Crystal; Space group; System; Functional; Remark; Result; expt.
PdNiF6; R-3; spins up-up-down-down; mTASK; -; net moment 0.00 μB per atom; PdNiF6 (LiSbF6 type, R-3): saturation moment per atom = 0.177 μB (4.2 K, magnetization vs 1/H)
F5MgSb; Immm, No. 71; -; PET-MAD-S 1.6 (machine-learned potential); -; lowest optical phonon at the zone centre (negative if imaginary) -205.7 cm⁻¹; -
bismuth; Pnma, No. 62; -; HSE03; -; calculated band gap 0.00 eV; Bi (phase not stated): band gap = 0.8 eV (monolayer, planar honeycomb bonded to SiC(0001), topologically nontrivial gap)
C4MoZr3; R-3m, No. 166; -; r2SCAN; -; volume 12.3 Å³ per atom; -
Ni5Si; P-62m, No. 189; +2.25% axial strain in the [11-20] direction; r2SCAN; -; "density of states within about 0.2 eV of the Fermi level 1.212 states/eV per atom; energy relative to the unstrained cell 3.457 meV/atom; uniaxial stress, positive in tension 4.788 GPa"; -
Au6PbSr2; Fm-3m, No. 225; -; r2SCAN; -; volume 24.8 Å³ per atom; -
scheelite-type rubidium perrhenate; -; (100) biaxial strain, ε = +3%; HSE06; -; calculated band gap 5.82 eV; -
Au2Pt3Ti; Cmmm, No. 65; -; PBEsol; -; elastic Debye temperature 279.8 K; -
MnGeSb2O8; Cmmm; -; HSE06; "not the ground state; doubtful"; calculated band gap 0.51 eV; -
Ba3Mg2O14Si4Sr; Cm, No. 8; uniaxial ε_[010] = +3%, ε⊥ = 0; r2SCAN; -; calculated band gap 4.97 eV; -
BaIrO2; Cmcm, No. 63; (010) biaxial strain, ε = -1%; r²SCAN+SOC; -; volume 17.1 Å³ per atom; -
LaCmBr3Cl3; P-6, No. 174; +1.5% axial strain in the [11-20] direction; MVS; -; net moment 0.88 μB per atom; -
C2HgN2Se2; P2_1/c, No. 14; -; r²SCAN+D3(BJ); -; energy of formation 0.35 eV per atom; -
Al6InP7; R3m, No. 160; +2% axial strain in the [11-20] direction; TASK; -; hole mass (harmonic mean over directions) 0.438 m_e; -
Pb3S2Se; P63/mmc; -; DD-r²SCANH; -; calculated smallest direct gap 2.024 eV; -
CoGaRuTa; F-43m, No. 216; (111) biaxial strain, ε = +1%; PBEsol; -; volume 13.8 Å³ per atom; -
Co2Cu2Pd; C2/m, No. 12; -; EAM (force field); -; volume 12.3 Å³ per atom; -
Al3GaP2Sb2; Amm2, No. 38; uniaxial ε_[001] = -3%, ε⊥ = 0; HSE06; -; "calculated smallest direct gap 1.126 eV; hole mass (harmonic mean over directions) 0.232 m_e; energy relative to the unstrained cell 7.614 meV/atom; uniaxial stress, positive in tension -3.336 GPa"; -
O6Pb2ReZn; I4/m, No. 87; -; r2SCAN; -; energy of formation -1.49 eV per atom; -
CoPdSi4; P4/mmm, No. 123; -; PBEsol; -; "density of states within about 0.2 eV of the Fermi level 0.211 states/eV per atom; shear modulus (Hill average) 52.80 GPa; Young's modulus (Hill average) 143.1 GPa; elastic constant C11 242.2 GPa; elastic constant C12 97.12 GPa; elastic constant C13 147.8 GPa"; -
Sb3ScSe4Te2; -; atomically thin sheet, ΔL/L0 = +3% along the in-plane direction orthogonal to a shortest lattice vector, other dimensions clamped; HSE06; doubtful; electron affinity 4.71 eV; -
BiGaSe; R-3m, No. 166; -; MVS; -; density of states within about 0.2 eV of the Fermi level 0.374 states/eV per atom; -
CuSiZr; P6_3/mmc, No. 194; -; SevenNet-0 (machine-learned potential); -; lowest optical phonon at the zone centre (negative if imaginary) 51.44 cm⁻¹; -
LiAuBr2; R-3m; -; rVV10; -; mean electron mass 0.41 electron masses; -